m-Hf0.5Zr0.5O2 (-101) slab in vacuum (P21/c, 4 cation layers), alternating Hf and Zr planes, bare surfaces by one-shot HSE06 on r2SCAN+rVV10 orbitals and geometries (remark: not checked against measurements; the film left that phase as it relaxed, and what it became depends on the search; the k-mesh can miss a band edge) → IP (average of both sides) 7.38 eV, χ (mean of both faces) 1.74 eV, calculated E_gap (counting any surface states) 5.64 eV
freestanding (011)-oriented ZrO2 thin film 8 cation layers thick, cut from the ferroelectric orthorhombic Pca2_1 phase, polar c axis, coverage of 3 NH3 per 38 Å² on each face by r2SCAN+rVV10 (remark: the same calculation in HSE06 missed its lab check; it may have no barrier to the lower form; some molecules are loosely bound and turn easily; sensitive to the arrangement of H; only metastable; the k-mesh can miss a band edge) → IP (bulk VBM, P⁺ surface) 4.88 eV, ionisation energy from the bulk band edge (polarisation's negative face) 5.71 eV
freestanding (001)-oriented HfO2 thin film 6 cation layers thick, cut from the ferroelectric orthorhombic Pca2_1 phase, polar axis c, with 1 × (3 O replaced by 2 N) on each face per 26 Å² cell, faces named by its polarization as cut by one-shot HSE06 on r2SCAN+rVV10 orbitals and geometries (remark: not checked against measurements; the film left that phase as it relaxed, and what it became depends on the search; the k-mesh can miss a band edge) → ionization potential (IP) on the positive-polarization side 7.62 eV, ionization energy (IE) at the face with negative polarization charge 6.24 eV, electron affinity (positive polarization face) 3.71 eV, EA (negative polar face) 2.33 eV, calculated E_gap (counting any surface states) 3.91 eV
(001)-oriented freestanding β-Ga2O3 (C2/m) film 6 cation layers thick, planes indexed in a 12.2 × 3.0 × 5.8 Å lattice, (2×1) surface mesh, loading of 2 HCl/37 Å² on each face by one-shot HSE06 on r2SCAN+rVV10 orbitals and geometries (remark: this method missed its lab check; sensitive to the arrangement of H; the k-mesh can miss a band edge) → mean bulk-based ionization potential (IP) of the top and bottom surfaces 8.96 eV